Computed values

Q: What does r2SCAN+rVV10 give for a short-circuited thin-film capacitor of (001)-oriented P4mm KNbO3 contacted by the SrO planes of two SrMoO3(001) electrodes (17 cation planes thick, ending in NbO2, cubic perovskite SrMoO3 strained to fit the film, started as one domain, polarity named as it started, at the interface that the polarization points away from) (remark: not checked against measurements; the film split into two opposed domains, so its polarization and field are only means)?
A: The distance from the film's outermost cations to the electrode's first plane is 2.06 Å, the buckling of the electrode's first plane is 0.03 Å, the Bader charge of the nearer half of the electrode is 1.29 e/nm², the mean Bader charge of the film's outermost O is -1.30 e and the greatest height of the film's O beyond its outermost cations is 0.20 Å.

Task: estimate the optB88-vdW//rev-vdW-DF2 result for SiH3N(CH3)2 adsorbed on Co/Si-terminated CoSi(100) precovered with 3.2 Me-amd per nm² (1.56 nm² cell, Me-amd: N,N'-dimethylacetamidinate) (remark: the same calculation in rev-vdW-DF2 missed its lab check on clean surfaces; it may split as it lands; an adsorbed state may be short-lived; the layer has a lower arrangement that the search missed; the clean surface's cell may differ in width).
Answer: change in adsorption energy from the clean surface (positive if weaker) 1.45 eV

Task: estimate the ωB97M-V/C-PCM//B3LYP-D4 result for the cleavage by aqueous HCl of the Ti–N bond in a TiF3-NH2 cluster modeling the oxidized surface of titanium nitride (reactants plus 3 explicit H2O, preformed etchant complex conc. 1 M, incoming group attaches to the metal first) (remark: this method missed its lab check; includes the metal's uptake of water; the metal may hold too few waters).
Answer: Gibbs energy of the reactant complex relative to the separated reactants (25 °C) -121.4 kJ/mol, Gibbs energy of the first transition state relative to the separated reactants (Ti-Cl forms and H transfer, 25 °C) -63.4 kJ/mol, Gibbs energy of the intermediate relative to the separated reactants (with the bond whole and a new group other than water on the metal, 25 °C) -121.0 kJ/mol, Gibbs energy of the second transition state relative to the separated reactants (Ti-N breaks, 25 °C) -55.4 kJ/mol and Gibbs energy of the product complex relative to the separated reactants (25 °C) -144.9 kJ/mol

Q: What does DFT-r2SCAN give for an N dangling bond (backed by three Ga) with added F near the interface of SiO2 on the polar faces of Al0.25Ga0.75N (1.1 Å into the Al0.25Ga0.75N from interface 2, the N face, (000-1), of Al0.25Ga0.75N against SiO2) (remark: one site in one model; the site was built around H, so may be tight; a lower structure may be missing; not checked against measurements)?
A: The passivation reaction energy (negative if exothermic) exchanging atoms with F2 molecules (Fermi level at mid-gap of Al0.25Ga0.75N) is -1.14 eV and the passivation reaction energy (negative if exothermic) from HF, releasing 1/2 H2 (Fermi level at mid-gap of Al0.25Ga0.75N) is 1.68 eV.

Task: estimate the DFT-r2SCAN result for the N-Re pair (N_S–Re_Mo) in 2H-MoS2 in P63/mmc (2H polytype, at the measured lattice, charge 0, Cs symmetry, local vibrational mode: the 3rd highest of 4).
Answer: share of the mode's kinetic energy (on the defect's N) 0.93, share of the mode's kinetic energy (on a Mo 2.03 Å from the defect's N) 0.02 and angle of the motion from the c axis (for the defect's N) 88 degrees

Task: estimate the r2SCAN on r2SCAN+rVV10 geometries result for a B atom (in BCl2; bonded to 2 Cl, and to C of the surface) of reacted BCl3 (split into BCl2 (on C) and Cl (on C)) on bare diamond(100), with symmetric dimers (2×1) (coverage 0.99 per nm²) (remark: other products may be lower).
Answer: Bader charge of B (ground state) 2.02 e

Q: What does PBE0-D4//rev-vdW-DF2 give for gaseous Cu4(C3H9O3P)4(O2CCF3)4 in the saturated vapor over solid Cu4(C3H9O3P)4(O2CCF3)4 (C3H9O3P has SMILES COP(OC)OC) (molecular crystal, P-1, Z = 2 (primitive cell), ordered model of the disordered structure) (remark: the same calculation in rev-vdW-DF2 missed its lab check on differences between like compounds; melting and decomposition are ignored; this method overstates metal-organics' vapor pressures, on average over tenfold)?
A: The mole fraction (at the temperature where the vapor pressure is 1 Torr) is 0.0070.

Q: What does r2SCAN with semicore states give for a Ga atom (bonded to 4 O at 1.77 to 1.90 Å) in Ga2O3 with an amorphous structure (defect-free quenched configuration #8) (remark: such values missed their lab check; a learned potential made the glass)?
A: The quadrupole coupling C_Q of ⁷¹Ga is 21.5 MHz.

Q: What does r2SCAN+rVV10 give for a single Ga adatom on 1L-MoTe2 (remark: this method missed its lab check on metal adatoms)?
A: The adsorption energy from the free atom (negative if bound) is -1.372 eV.

Q: What does optB88-vdW//rev-vdW-DF2 give for the reaction H2* → 2 H* on Rh(211) precovered with 2.2 (EtCp) per nm² (1.78 nm² cell) (remark: the same calculation in rev-vdW-DF2 missed its lab check on clean surfaces' barriers; the layer rearranges into a higher form than its reference, and a lower one may exist; the search may have missed a lower arrangement of the layer)?
A: The reverse activation barrier from the separately adsorbed products is 0.85 eV and the energy of the transition state relative to the gas-phase reactant is -0.03 eV.

Q: What does LAK with a full core hole on r2SCAN geometries give for an O atom (neighbours In at 2.23 Å (which has 6 O), In at 2.23 Å (6 O), In at 2.23 Å (6 O)) in amorphous indium gallium zinc oxide with an atomic ratio of In:Ga:Zn = 4:1:1 (undefected host, quenched structure no. 7, broadening width 1 eV, energies corrected to reproduce the experimental peak in ZnO) (remark: not checked against measurements; a learned potential made the glass)?
A: The peak cross-section of the O K-edge absorption (1st of 3 peaks) is 0.93 Mb, the peak cross-section of the O K-edge absorption (2nd of 3 peaks) is 0.82 Mb and the peak cross-section of the O K-edge absorption (3rd of 3 peaks) is 0.66 Mb.

Q: What does ωB97M-V/SMD//B3LYP-D4 give for aqueous W-O scission with OH⁻ as the etching species (WO2(OH)-OWO2OH cluster for WO3) (1 extra explicit H2O, 1 M etchant, hydrolysis) (remark: this method missed its lab check; the metal has fewer neighbors than in many solids, so may react far more easily than its film; the metal may hold too few waters; with so few waters the barrier may be far off; ωB97M-V's barriers on metals are below measured ones; forms with a further bridge, which can be much lower, were left out)?
A: The gas-phase electronic part of the Gibbs energy barrier at 25 °C is -21.7 kJ/mol, the continuum solvation part of the Gibbs energy barrier at 25 °C is 60.4 kJ/mol, the zero-point part of the Gibbs energy barrier at 25 °C is -8.2 kJ/mol, the thermal enthalpy part of the Gibbs energy barrier at 25 °C is -2.6 kJ/mol and the entropic (-TΔS) part of the Gibbs energy barrier at 25 °C is 3.2 kJ/mol.

Q: What does DFT-PBEsol give for Sc/W co-substituted Pca2₁ HfO2 (Sc on 6.25% of cation sites, W on 3.12% of cation sites) (no applied stress, one quasirandom Hf29Sc2WO64 supercell, single-domain homogeneous reversal, Pbcm-mediated, O crossing from one side of the cation planes to the other) (remark: the same calculation in r2SCAN+rVV10 missed its lab check; real films switch at far lower fields)?
A: The intrinsic coercive field from the path's steepest slope (forward) is 18.4 MV/cm and the intrinsic coercive field from the path's steepest slope (backward) is 18.2 MV/cm.

Task: estimate the RPBE//rev-vdW-DF2 result for the reaction Cu(cyclo[CH2CH2CHCHCH2CHCHCH])(hfac)* → Cu(hfac)* + cyclo[CH2CH2CHCHCH2CHCHCH]* on Al/Cu-terminated η2-CuAl(001) (axes b < c < a) (hfac: hexafluoroacetylacetonate) (remark: this method puts whole depositions too far uphill; close to its periodic image, so may depend on the cell's size).
Answer: reaction energy (each species adsorbed separately) -0.18 eV

Task: estimate the ωB97M-V//ωB97X-D3(BJ) result for the gas-phase ligand exchange Pt(CH3)3Cp + AlCl3 → Pt(CH3)3Cl + AlCpCl2 (remark: not checked against measurements).
Answer: reaction enthalpy at 298 K 98.8 kJ/mol, Gibbs energy of reaction at 100 °C and 1 bar 88.1 kJ/mol, Gibbs energy of reaction at 200 °C and 1 bar 85.5 kJ/mol, Gibbs energy of reaction at 300 °C and 1 bar 83.1 kJ/mol and Gibbs energy of reaction at 400 °C and 1 bar 80.6 kJ/mol

Q: What does HSE06 at r2SCAN's lattice give for the Mg-Si pair (Mg_In–Si_In) in bixbyite In2O3 in Ia-3 (charge 0, C1 symmetry, local vibrational mode: the highest of 6 found about its light atoms, mainly a stretch of O-Si) (remark: its lab check passed, but had no case like this; the structure may be metastable in r2SCAN; further local modes may be missing)?
A: The harmonic wavenumber is 813 cm-1.

Task: estimate the DFT-r2SCAN result for Nb on Ga's site in luzonite Ga3AlAs4 in P-43m (an ordered alloy) (remark: the spin is unsure).
Answer: unpaired electrons (charge +2) 0.0, unpaired electrons (charge +1) 1, unpaired electrons (charge 0) 2, local moment on the Nb atom (charge +1, in its PAW sphere) 0.73 μB and local moment on the Nb atom (charge 0, in its PAW sphere) 1.35 μB

Q: What does LAK on r2SCAN geometries give for an O atom (bonded to 1 Ga and 3 Zn; 3.71 Å from the defect) at an O vacancy with one H 3.6 Å away (charge -1; as H on metal; the missing O was bonded to 4 Zn; the metals nearest to the vacant site are Zn at 1.6 Å, In at 1.6 Å, Zn at 1.9 Å, Zn at 3.3 Å and Zn at 3.5 Å) in amorphous indium gallium zinc oxide with an atomic ratio of In:Ga:Zn = 1:3:6 (remark: such values missed their lab check; a learned potential made the glass; metals trap two of the electrons, and in HSE06 such forms are almost never as stable as charge +1)?
A: The quadrupole coupling C_Q of ¹⁷O is 2.41 MHz.

Q: What does HSE06 on r2SCAN geometries give for an O atom (bonded to 3 In and 1 Zn; 3.41 Å from the defect) at an O vacancy with one H 2.2 Å away (charge -1; as H on metal; the missing O was bonded to 2 In and 1 Zn; the metals nearest to the vacant site are In at 1.6 Å, In at 1.8 Å, Zn at 2.3 Å, In at 3.2 Å and In at 3.3 Å) in a-InZnO (In:Zn = 1:1) (remark: such values missed their lab check; a learned potential made the glass; the structure isn't a minimum in HSE06; it may ionize in a larger cell; metals trap two of the electrons, and in HSE06 such forms are almost never as stable as charge +1; the sign means little, as η is near 1)?
A: The quadrupole coupling C_Q of ¹⁷O is -1.32 MHz.

Task: estimate the r2SCAN+rVV10//rev-vdW-DF2 result for N2O* → N2* + O* on Mo(110) precovered with 10.7 CO/nm² (1.12 nm² surface supercell) (remark: not checked against measurements; an adsorbed state may be short-lived; the layer rearranges into a higher form than its reference, and a lower one may exist).
Answer: reaction energy (each species adsorbed separately) -2.81 eV

Q: What does optB88-vdW//rev-vdW-DF2 give for CpRu(CO)2Et* → CpRu(CO)2(CHCH3)* + H* on Ru(10-15) with 8.9 CO per nm² preadsorbed (1.69 nm² surface supercell) (remark: the same calculation in rev-vdW-DF2 missed its lab check on clean surfaces' barriers; any barrier to entering the layer is left out)?
A: The energy of the transition state relative to the gas-phase reactant is -1.90 eV.

Task: estimate the DD-PBE0 on HSE06 geometries result for Zr on Si's site next to interstitial F in α-quartz SiO2 in P3221 (charge 0, spin 1/2, about C1 symmetry, nucleus: O with 1 Si at 1.67 Å and 1 Zr at 2.16 Å, with the most spin).
Answer: isotropic ¹⁷O hyperfine coupling a -55.7 MHz, axial ¹⁷O hyperfine coupling b (A∥ = a + 2b) -128 MHz, quadrupole coupling eQVzz/h of ¹⁷O -12.4 MHz and net spin on the atom (in its Voronoi cell) 0.803 electrons

Q: What does r2SCAN-D4//ωB97X-D3(BJ) give for the precursor complex for gas-phase protolysis, MoOCl3 + (CH3)2NNH2 → MoO(CH3N(CH3)NH)Cl2 + HCl (calculated as a doublet) (remark: not checked against measurements)?
A: The enthalpy at 298 K relative to the separated reactants is -129.4 kJ/mol.

Q: What does PBEsol on HSE06 geometries give for the Ga-Ge pair (Ga_Zr–Ge_Zr) in m-ZrO2 (charge 0, spin 1/2, about C1 symmetry, nucleus: Ge with 6 O at 1.87 to 2.00 Å, part of the defect, 1.88 Å from the atom with the most spin) (remark: a lower, rearranged state exists; the isotropic part lacks core polarization)?
A: The isotropic ⁷³Ge hyperfine coupling a is 10.3 MHz and the axial ⁷³Ge hyperfine coupling b (A∥ = a + 2b) is 0.19 MHz.